| crystal | symmetry | case | method | remark | result |
|---|---|---|---|---|---|
| a 5-layer stack of BN in Ab Bc Ab Bc Ca stacking | - | sites lettered from the bottom, anions in capitals | HSE06 on r2SCAN+rVV10 geometries | not checked against measurements | VB edge position at K relative to E_vac on the upper side -6.395 eV; contribution of layer 1 from the bottom to the valence band maximum 97 %; contribution of layer 2 from the bottom to the valence band maximum 0.00 %; contribution of layer 3 from the bottom to the valence band maximum 3 %; contribution of layer 4 from the bottom to the valence band maximum 0.00 %; contribution of layer 5 from the bottom to the valence band maximum 0.00 % |
| VO2Br⁻(g) → VO2(g) + Br⁻(g) | - | - | ωB97M-V//ωB97X-D3(BJ) | not checked against measurements; unsure, as CCSD(T) disagrees | E_diss at 0 K 3.40 eV |
| SiPh(OMe)3 adsorbed on bare Mo(110) | - | 0.65 intact molecules per nm² | r2SCAN+rVV10 | - | net atoms-in-molecules (Bader) charge on the adsorbate -1.30 e; ΔΦ -1.34 eV |
| bare Ru(0001) | - | reaction HfCl4 → HfCl3* + Cl* at a full inhibitor layer of pyridine (bound by pyridine → pyridine*; 2.5 per nm²), 1.57 nm² cell, gas at 10 Pa | transition-state theory on optB88-vdW//r2SCAN+rVV10 | not checked against measurements; the inhibitors move aside, over an unknown barrier; the product can fall back, so it assumes a further step that takes 1 s; with estimated vibrations | log₁₀ of the net reaction rate per surface site (s⁻¹) at 150 °C, side reactions ignored 4.2; log₁₀ of the net reaction rate per surface site (s⁻¹) at 250 °C, side reactions ignored 3.9; log₁₀ of the net reaction rate per surface site (s⁻¹) at 350 °C, side reactions ignored 1.6 |
| alpha-Al2O3 | R-3c | interstitial As | HSE06 | the guest may have taken a host atom's site | nearest-neighbour distance dNN of As (neighbour: O), charge +5 1.75 Å; nearest-neighbour distance dNN of As (neighbour: Al), charge -3 2.14 Å |
| 2×1-reconstructed Si(001) with unrebonded SB steps, otherwise H-terminated | - | reaction Br* + H* → HBr(g) (recombinative desorption) at two neighbouring atoms of a step's edge (Ge-Br and Ge-H), 4.73 nm² slab cell | RPBE//r2SCAN+rVV10 | not checked against measurements; a state with two lone dangling bonds may have a lower, spin-polarized form; its electronic state is in doubt | net reaction energy to the desorbed, separated products 1.88 eV; ΔE_des of the gaseous product 0.00 eV |
| SiMeCl3 adsorbed on bare C54-TiSi2(001) | - | 0.64 intact molecules per nm² | r2SCAN+rVV10 | the thin slab distorts; the surface is metastable, as it has a lower form; at best metastable, as a reacted form is lower in r2SCAN+rVV10 | shortest bond from adsorbate Cl to surface Ti 2.79 Å; largest-magnitude change in Si-Cl bond length on adsorption (signed) 0.039 Å; largest-magnitude change in Si-C bond length on adsorption (signed) -0.006 Å; largest-magnitude change in C-H bond length on adsorption (signed) 0.002 Å |
| Pt(111) with a terrace Cl coverage of 5.6 nm⁻² | - | etch step *PtCl2 + *Cl → PtCl3(g) (the Pt is an adatom, and takes Cl from the terrace), lateral cell area of 1.07 nm² | RPBE//r2SCAN+rVV10 | not checked against measurements; its electronic state is in doubt | kinetic barrier 0.43 eV; reverse reaction barrier with the products still adsorbed 0.78 eV |
| alpha-As2Te3 | - | N at an interstitial site | DD-RSH-CAM | this charge state isn't settled | nearest-neighbour distance dNN of N (neighbour: As), charge -1 1.74 Å |
| CNH* → NH* + C* on Al-terminated RuAl(100) | - | - | rev-vdW-DF2 | - | breaking C-N bond distance at the TS 2.33 Å; absolute value of the transition-state imaginary frequency, frozen slab 246 cm-1; net Bader charge of the adsorbate at the transition state -3.03 e; ZPE correction to Ea,fwd -0.06 eV |
| rhombohedral ZnInGaO4 | R3m | Sn atom occupying a Ga lattice site, chemical potentials referenced to the elemental phases | r2SCAN with HSE06 band edges | not checked against measurements | defect formation energy at mid-gap 0.50 eV; ground-state defect charge for EF − EV = Eg/2 1 e |
| β-Si3N4(0001) with NH2 and NH coverages of 6.0 and 6.0 nm⁻² | - | band of the antisymmetric N-H stretch of hydrogen-bonded NH2 bonded to Si (one mode per cell) at the reacting site before the step N-MoF5* + NH3 → N-MoF4(NH2)* + HF (earlier: MoF6 binds at N-H and loses F as HF; one surface proton had also moved), lateral cell size 1.5 nm² | r2SCAN+rVV10 | not checked against measurements | infrared intensity per cell for polarization perpendicular to the surface 11 km/mol |
| Rh(acac) adsorbed on Si-terminated MnP-type RhSi(011) (axes b < a < c) | - | acac: acetylacetonate | rev-vdW-DF2 | this method missed its lab check | formation energy referenced to solid Rh and gas-phase CH4, H2O and H2 3.57 eV |
| vacuum-separated Hf0.5Zr0.5O2 (111) slab containing 3 cation planes and constructed from the non-centrosymmetric orthorhombic structure (space group Pca2_1) | - | polar c axis, layer-by-layer Hf/Zr ordering, no adsorbates | LDA on r2SCAN+rVV10 geometries | not checked against measurements; includes the effect of the field from its faces' net charge | surface excess energy per unit area relative to the parent crystal, averaged over both sides 1.517 J m⁻²; total energy relative to the bulk m-phase (P21/c) 759.4 meV per cation |
| NH2 adsorbed on the bare (0001) facet of Ti | - | 0.84 intact molecules per nm² | rev-vdW-DF2 | the program warned about an electronic state; at best metastable, as a reacted form is lower in r2SCAN+rVV10 | shortest bond from adsorbate N to surface Ti 2.19 Å |
| H/Si(111) (initially one H atop each surface Si) with 1.7 × 10¹⁴ cm⁻² of added HF | - | recoil ejection of SiHF2 from the surface, SiHF2 group with 1 Si–Si back-bond and its Si at 0.65 Å below the outermost atom, launched as a whole along the outward normal, 1.15 nm² surface cell, T = 0 K | r2SCAN | - | length of its Si-Si bond to the surface (before the kick) 2.33 Å; mean Si-F bond length within the group (before the kick) 1.60 Å; Si-H bond length within the group (before the kick) 1.48 Å; Σq_Bader of the group before the kick -0.25 e |
| clean (-111) face of ZrO2 in the monoclinic phase | - | O atom (in CHO2; bonded to C, and to Zr of the surface; one of 2 alike) of reacted HCOOH (split into CHO2 (on Zr) and H (on O)), 0.75 nm⁻² coverage | r2SCAN ΔSCF on r2SCAN+rVV10 geometries | not checked against measurements; other products may be lower | O 1s binding energy minus that of O bonded to C in gaseous HCOOH -1.44 eV; O 1s XPS shift due to initial-state effects, relative to C-bound O in HCOOH vapor 0.69 eV; screening contribution to the O 1s binding energy shift with respect to O bound to C in gaseous HCOOH -2.13 eV |
| amorphous mixed oxide of indium, gallium and zinc in the atomic proportions 5:1:6 | - | Zn atom (bonded to 4 O; 3.31 Å from the defect) at interstitial H (charge -1; as H on metal; nearest metals Zn at 1.7 Å, Zn at 1.7 Å, Zn at 1.8 Å, In at 2.9 Å and Zn at 3.3 Å) | r2SCAN | such values missed their lab check; a learned potential made the glass; usually not the lowest form at this charge; includes a lasting rearrangement of the glass | zinc-67 quadrupolar coupling C_Q 18.3 MHz; quadrupolar asymmetry parameter ηQ 0.57 |
| antipolar orthorhombic (Pbca) ZrO2 with Y on 12.5% of the cation sites and compensating vacancies on 3.12% of the O sites, with the dopants filling adjacent cation planes in turn, normal to the polar phase's a axis | - | stress-free, Zr28Y4O62 cell | r2SCAN+rVV10 | - | mean atomic charge of Y from Bader analysis 2.24 e; mean atomic charge of Zr from Bader analysis 2.68 e; mean atomic charge of O from Bader analysis -1.36 e |
| cleavage of hydrogen from surface-bound CH3CH, with CH3C and H both staying adsorbed, on CoSi2(111) terminated by silicon | - | - | harmonic transition-state theory on optB88-vdW//rev-vdW-DF2 | the same calculation in rev-vdW-DF2 missed its lab check on barriers | lg(k_fwd/s⁻¹) at 200 °C -0.3; lg(k_fwd/s⁻¹) at 300 °C 2.2; lg(k_fwd/s⁻¹) at 400 °C 3.9; log10 of the backward rate constant in site⁻¹ s⁻¹ at 300 °C and unit coverages 6.8 |
| amorphous SiO2 slab bearing 4.1 OH per square nanometer of surface | - | band of the symmetric Si-Cl stretch of Cl bonded to Si (mixed with the skeletal bend at SiH bonded to two Cl and O; one mode per cell) at the reacting site before the step O-SiHCl2* + H2O → O-SiHCl(OH)* + HCl (earlier: SiHCl3 binds at O-H and loses Cl as HCl), lateral cell size 1.5 nm² | r2SCAN+rVV10 | not checked against measurements; one small patch, and a learned potential made the glass; less sure, as it couples to atoms that were held | infrared intensity per cell for polarization perpendicular to the surface 0.0 km/mol |
| pair of neutral Fe and Sr atoms in vacuum | - | in the lowest electronic state located | scalar-relativistic r2SCAN | - | energy spacing of the two most stable electronic configurations identified at an interatomic distance of 1.4 Å 0.43 eV; energy spacing of the two most stable electronic configurations identified at an interatomic distance of 1.5 Å 0.16 eV; energy spacing of the two most stable electronic configurations identified at an interatomic distance of 1.6 Å 0.71 eV; energy spacing of the two most stable electronic configurations identified at an interatomic distance of 1.8 Å 0.46 eV; energy spacing of the two most stable electronic configurations identified at an interatomic distance of 2 Å 0.52 eV; energy spacing of the two most stable electronic configurations identified at an interatomic distance of 2.2 Å 0.07 eV |
| amorphous InGaO_x (In/Ga = 1/1) | - | O atom (bonded to 3 In and 1 Ga at 1.93 to 2.25 Å), non-defective cell, melt-quench realization 3 | LAK on r2SCAN geometries | such values missed their lab check; a learned potential made the glass | ¹⁷O QCC (C_Q) 2.54 MHz |
| amorphous HfO2 with 6.7 OH per nm² | - | HCOOH adsorbed, 1.19 nm² cell, gas at 10 Pa | transition-state theory on ωB97M-V//r2SCAN+rVV10 | not checked against measurements; one patch of a glass that a learned potential made | log10(equilibrium coverage) of the molecularly adsorbed species at 250 °C, as a fraction of sites and with reactions neglected -1.8 |